Simulation summary

r2SCAN+rVV10 predicts that one H2O molecule in SiO2 (amorphous, low density) (diffusion bottleneck of a single cell, in an Si9O9 ring, centered 2.33 Å from the closest atom of the guest-free glass, closest contact d(H–O) = 1.86 Å) (remark: not checked against measurements; the glass is a bond-switching model) has a barrier to permeation (highest point of the easiest path through the glass, relative to the free gas) of -0.03 eV, a barrier to diffusion (highest point of the easiest path through the glass, relative to the lowest site) of 0.45 eV and a zero-point correction to the barrier to permeation of 0.09 eV.